Simulation summary

We ran r²SCAN on Sc₂LaS₃ in P3̄m1 and found that its Re(ε) at 633 nm is -4.8 and its imaginary part of the dielectric function at 633 nm is 1.9.
When Ga₄Ir₃MgY₂ in P4̄m2 is calculated with r²SCAN, the ε2 at 3 eV excluding the intraband (Drude) term is 10 and the ε2 at 5 eV excluding the intraband (Drude) term is 7.5.
When the 119Sn Mössbauer spectrum of YAuSnTe3 in Cmcm is calculated with r2SCAN+rVV10, the δ(Sn) relative to CaSnO₃ or SnO₂ is 3.69 mm/s, the QS(Sn) is -0.38 mm/s, the main component Vzz of the EFG tensor at Sn is 4.46 ×10²¹ V/m² and the η of the EFG at Sn is 0.37.
We ran r2SCAN+rVV10 on RbKNaBP2 in C2/m and found that its main component Vzz of the EFG tensor at Rb is 5.55 ×10²¹ V/m², its η of the EFG at Rb is 0.28, its Rb quadrupolar coupling magnitude is 17.9 MHz, its highest ν_NQR(Rb) is 9.08 MHz, its main component Vzz of the EFG tensor at K is -0.64 ×10²¹ V/m² and its η of the EFG at K is 0.68.
We ran r²SCAN on In₄IrRhLa₂ in Amm2 and found that its ε2 at 3 eV excluding the intraband (Drude) term is 16 and its ε2 at 5 eV excluding the intraband (Drude) term is 8.6.
When Cr₅LiS₈ in Cm is calculated with r²SCAN, the average Bader volume of Li is 4.0 Å^3, the average Bader volume of Cr is 9.6 Å^3 and the average Bader volume of S is 24.8 Å^3.
When TiNiBaS₃ in Cmcm is calculated with r²SCAN, the Js is 0.010 T and the spin polarization at the Fermi level is 56 %.
We ran r²SCAN on Ir₅Hf₄Y in P4/mmm and found that its intensity reflection coefficient at 450 nm is 35 %, its intensity reflection coefficient at 550 nm is 39 %, its intensity reflection coefficient at 633 nm is 46 % and its intensity reflection coefficient at 650 nm is 49 %.
When MnSb₄O₁₂ in P1 is calculated with r2SCAN+U, the shortest Mn–O bond length is 1.86 Å and the shortest Sb–O bond length is 1.88 Å.
When Y5Si3N9 in Cmce is calculated with r²SCAN, the energy above the convex hull is 75 meV atom⁻¹, the cohesive energy Ec is 6.20 eV/atom and the crystallographic density Dx is 5.06 g/cm^3.
We ran r²SCAN on LiUTiS4 in Imma and found that its Fermi-level density of states g(EF) in the presence of SOC is 0.52 per eV per atom.
When CrGe₂Br₆ in C2/m is calculated with HSE, the calculated direct gap Eg^dir is 2.50 eV.